{"formula": "LiNpMo2O8", "sg": "#5", "xc": "r2SCAN shifted to the HSE06 gap", "refractive index at 589 nm approximately along c*": 2.06, "589 nm refractive index along an indicatrix axis inclined at 4° to a": 2.39, "refractive index nb at 589 nm": 2.70}
{"formula": "BaSb2S4", "sg": "#9", "xc": "r2SCAN+rVV10", "me* [m_0]": 0.91}
{"formula": "Bi2CdO4", "sg": "#141", "xc": "r2SCAN meta-GGA", "me* (∥ ab) [m_0]": 1.8, "me*[001] [m_0]": 1.2}
{"formula": "RbHg2InI4", "sg": "P1", "xc": "r2SCAN+rVV10", "magnitude of the In quadrupole coupling constant [MHz]": 66.0, "highest pure quadrupole resonance frequency of indium [MHz]": 10.6}
{"formula": "LaHBrCl", "sg": "#160", "xc": "r2SCAN+rVV10", "electron occupation of the 5d subshell per lanthanum atom": 1.8, "electron occupation of the 4f subshell per lanthanum atom": 0.2, "lanthanum 4f band centre (filled states only, valence band top at zero) [eV]": -0.82, "electron occupation of the 1s subshell per hydrogen atom": 1.1, "hydrogen 1s band centre (filled states only, valence band top at zero) [eV]": -0.87, "electron occupation of the 4p subshell per bromine atom": 5.3}
{"formula": "NaBa3Eu3Si6O20", "sg": "#40", "xc": "r2SCAN meta-GGA", "stiffness coefficient c44 [GPa]": 41.3, "stiffness coefficient c55 [GPa]": 40.5, "stiffness coefficient c66 [GPa]": 45.3}
{"formula": "Cm3Ta2N6", "sg": "#139", "xc": "r2SCAN meta-GGA", "V/N [Å^3/atom]": 14.3}
{"formula": "ZnMn2GaO6", "sg": "#1", "xc": "r2SCAN+U", "magnetic moment [μB/atom]": 0.70}